Q: What does hybrid DFT (HSE06) give for the tetragonal CdSnP2(110)/tetragonal CuGaTe2(110) interface (remark: not checked against measurements)?
A: The valence offset (film less substrate) is -0.62 eV and the conduction offset (film less substrate) is -0.62 eV.

Task: estimate the r2SCAN+rVV10 result for TaN(10-10) (P-6m2) grown on cubic SiGe(110) (remark: this method failed a lab check: work of separation).
Answer: work of separation 1.13 J/m²

Task: estimate the r2SCAN+rVV10 with HSE06 band edges result for the tetragonal SnO(001)/orthorhombic SrNb6O16(010) interface.
Answer: valence offset (film less substrate) 2.72 eV and conduction offset (film less substrate) -0.18 eV

Task: estimate the r2SCAN+rVV10 result for P63/mmc Co(0001) on R-3m KNdTe2(0001).
Answer: shortest distance across 3.26 Å and interface dipole 2.50 eV